{"formula": "amorphous In-Ga-Zn oxide (In:Ga:Zn = 1:4:1)", "case": "O atom (bonded to 2 Ga and 1 Zn at 1.79 to 1.97 Å), defect-free, quenched sample 6", "xc": "r²SCAN with semicore states", "remark": "such values missed their lab check; a learned potential made the glass; the sign means little, as η is near 1", "quadrupole coupling C_Q of ¹⁷O [MHz]": 3.90}
{"formula": "C", "sg": "Fd-3m", "case": "S on C's site next to a vacancy of C, charge -1, spin 1/2, about D3d symmetry, nucleus: C with 4 C at 1.54 to 1.55 Å, 5.67 Å from the atom with the most spin, mean of 6 alike", "xc": "HSE06 hybrid DFT", "principal ¹³C hyperfine value (smallest in size) [MHz]": 4.81, "principal ¹³C hyperfine value (middle in size) [MHz]": 4.86, "principal ¹³C hyperfine value (largest in size) [MHz]": 6.30, "core-polarization part of the isotropic ¹³C hyperfine coupling [MHz]": -0.35}
{"formula": "monoclinic HfO2", "sg": "P21/c", "case": "Nb on Hf's site next to interstitial O, charge 0, spin 1/2, about C1 symmetry, nucleus: Hf with 8 O at 2.04 to 2.36 Å, 2.18 Å from the atom with the most spin", "xc": "HSE06 hybrid DFT", "remark": "this charge is never the stable one; the isotropic part lacks core polarization", "principal ¹⁷⁷Hf hyperfine value (smallest in size) [MHz]": -19.8, "principal ¹⁷⁷Hf hyperfine value (middle in size) [MHz]": -20.7, "principal ¹⁷⁷Hf hyperfine value (largest in size) [MHz]": -22.3}
{"formula": "Ru replacing Al at the coincident-site interface formed by Al-terminated θ-CuAl2(001) and O-terminated α-quartz SiO2(0001)", "case": "Γ = 1/1.08 atoms/nm², 3:5 interface supercell, twisted by 15°, SiO2 lattice strained 3.5% and -0.4%", "xc": "r2SCAN meta-GGA", "remark": "not checked against measurements; an idealized interface, with no sites tried inside the SiO2; the partner has distorted; a lower, rearranged form isn't counted; may depend strongly on the coverage; the solute relaxes over 1 Å off that site", "segregation energy from a substitutional site in bulk CuAl2 (negative if bound) (most stable site) [eV]": -0.74}
{"formula": "monolayer AgLaP2S6 in the CuInP2S6 structure", "case": "coherent polarization reversal at fixed lattice", "xc": "r²SCAN+rVV10", "remark": "not checked against measurements", "switching barrier [meV per 10-atom cell]": 120.38}
{"formula": "hydrolysis of SiH(GeH3)(OH)–GeH3 (a cluster mimicking SiGe) at the Si–Ge bond promoted by NH3(aq)", "case": "3 additional explicit water molecules, 1 M etchant, associative mechanism", "xc": "r²SCAN-D4/SMD//B3LYP-D4", "remark": "this method missed its lab check; the change with temperature is unreliable; ωB97M-V's barriers for Ge and SiGe are far above those from measured etch rates", "log10 of the Eyring rate per bond in s⁻¹ (80 °C, 1 mol/L of etchant)": 5.5}
{"formula": "the gas-phase abstraction Ir(Me-amd)(CO)2 + CH3 → Ir(CH3NC(CH2)NCH3)(CO)2 + CH4", "case": "Me-amd: N,N'-dimethylacetamidinate", "xc": "ωB97M-V//ωB97X-D3(BJ)", "remark": "this method missed its lab check on transition metals' reaction enthalpies", "reaction enthalpy at 298 K [kJ/mol]": -35.9, "Gibbs energy of reaction at 100 °C and 1 bar [kJ/mol]": -31.9, "Gibbs energy of reaction at 200 °C and 1 bar [kJ/mol]": -31.1, "Gibbs energy of reaction at 300 °C and 1 bar [kJ/mol]": -30.4, "Gibbs energy of reaction at 400 °C and 1 bar [kJ/mol]": -29.6}
{"formula": "aqueous cleavage of the Hf-O bond of Hf(OH)3-OY(OH)2(H2O) (a cluster model of doped or mixed HfO2) by F⁻", "case": "3 additional explicit water molecules, 1 M etchant, pathway in which the metal first binds the incoming group", "xc": "LC-ωPBE-D3(BJ)/SMD//B3LYP-D4", "remark": "this method missed its lab check; the change with temperature is unreliable; the metal has fewer neighbors than in many solids, so may react far more easily than its film; the metal may hold too few waters; ωB97M-V's barriers on metals are below measured ones; forms with a further bridge, which can be much lower, were left out", "log10 of the Eyring rate per bond in s⁻¹ (80 °C, 1 mol/L of etchant)": 5.6}
{"formula": "Cl-terminated Si(100)-(2×1), one Cl per dimer atom", "case": "etch step Cl(g) → Cl (on the site's own Si), with the surface's P-Si and Si-Cl parted, and Si-Cl formed (the first reaction of Cl• near the Si-Si dimer bond of (*Si)2(*SiCl)SiCl; doped with P; P in place of a subsurface Si, two bonds from the site), 1.18 nm² surface cell", "xc": "r²SCAN+rVV10", "length of the new Si-Cl bond in the product [Å]": 2.06}
{"formula": "the reaction SiH(CH3)3* → Si(CH3)3* + H* on Mo(110) precovered with 4.5 N(CH3)2 per nm²", "case": "1.12 nm² cell", "xc": "rev-vdW-DF2", "remark": "this method missed its lab check on clean surfaces' barriers; the layer rearranges into a higher form than its reference, and a lower one may exist", "activation barrier from the adsorbed reactant [eV]": 1.30, "energy of the transition state relative to the gas-phase reactant [eV]": 0.96}
{"formula": "thermal ALD of Ir on Ir(100) from IrF6, then B2H6", "case": "doses: 10 Pa for 2 s then 100 Pa for 10 s, with 5 s purges", "xc": "a mean-field microkinetic model on r²SCAN+rVV10//rev-vdW-DF2 (worse than guessing on published processes)", "remark": "this model missed its lab check; saturation is unsure, as dense layers rebuild the surface; no growth of Ir; that may be false, as this functional puts deposition too far uphill", "net Ir growth per cycle (200 °C) [atoms/nm²]": 0.00, "net Ir growth per cycle (300 °C) [atoms/nm²]": 0.12}
{"formula": "amorphous Al2O3 on amorphous InGa3Zn2O8", "case": "O atom (bonded to 3 Al at 1.75 to 1.97 Å; 5.6 Å into the amorphous Al2O3 from the interface) in a stack", "xc": "PBEsol ΔSCF on HSE06 geometries", "remark": "atoms' shifts narrowly missed their lab check; one small model of the interface", "core-level O 1s binding-energy shift (relative to the mean line inside the amorphous Al2O3) [eV]": 0.01, "initial-state part of the O 1s shift (relative to the mean line inside the amorphous Al2O3) [eV]": -0.05, "final-state (screening) part of the O 1s shift (relative to the mean line inside the amorphous Al2O3) [eV]": 0.06}
{"formula": "monoclinic ZrO2", "sg": "P21/c", "case": "N on O's site, on the O site with 3 Zr neighbours at a mean 2.09 Å, net spin 1 μB at charge 0 and 0 μB at charge -1, in a metastable form at charge -1", "xc": "r2SCAN meta-GGA", "remark": "one charge is never the lowest (negative U); such energies were too low in their lab check", "vertical emission energy if radiative (electron capture at charge 0) [eV]": 1.76, "vertical photoionization energy (electron release from charge -1) [eV]": 3.82}
{"formula": "rupture of the Zr–O linkage of ZrF3–OSi(OH)3 (a molecular model of zirconium silicate) on reaction with HF in water", "case": "3 additional explicit water molecules, 1 M etchant, pathway in which the metal first binds the incoming group", "xc": "ωB97M-V/SMD//B3LYP-D4", "remark": "this method missed its lab check; the metal has fewer neighbors than in many solids, so may react far more easily than its film; the metal may hold too few waters; ωB97M-V's barriers on metals are below measured ones; forms with a further bridge, which can be much lower, were left out", "Gibbs energy barrier at 25 °C (largest rise from the reactants or any minimum reached first) [kJ/mol]": 31.1, "log10 of the Eyring rate per bond in s⁻¹ (25 °C, 1 mol/L of etchant)": 7.4}
{"formula": "pristine copper (111) surface", "case": "one impact of a neutral 5 eV Cl atom, projectile launched perpendicular to the surface, aimed to miss one top-layer copper atom by 0.71 Å and another by 1.90 Å, 0 K target, depths taken from the highest host atom, negative above it", "xc": "r²SCAN molecular dynamics", "remark": "the total energy wasn't well conserved; one trajectory, not a mean", "kinetic energy of the projectile (at 70.9 fs) [eV]": 2.64, "kinetic energy of the projectile (at 87.8 fs) [eV]": 2.33, "kinetic energy of the projectile (at 166.3 fs) [eV]": 1.92, "kinetic energy of the projectile (at 261.7 fs) [eV]": 1.55, "kinetic energy of the projectile (at 382.4 fs) [eV]": 1.04, "kinetic energy of the projectile (at 495.4 fs) [eV]": 0.63}
{"formula": "amorphous In-Ga mixed oxide with a molar In-to-Ga ratio of 2:1", "case": "In atom (bonded to 5 O; 3.01 Å from the defect) at interstitial H (charge +1; as a hydroxyl; nearest metals In at 2.5 Å, In at 2.6 Å, In at 2.8 Å, Ga at 2.9 Å and In at 3.0 Å)", "xc": "r2SCAN meta-GGA", "remark": "not checked against measurements; a learned potential made the glass; includes a lasting rearrangement of the glass; without the cell's charged background, about 0.2 eV higher per unit of positive charge; with the core hole its sign may differ", "initial-state In 1s binding-energy shift (relative to its element's mean in the defect-free film) [eV]": -0.27, "initial-state In 1s binding-energy shift (relative to the same atom without the defect) [eV]": -0.11}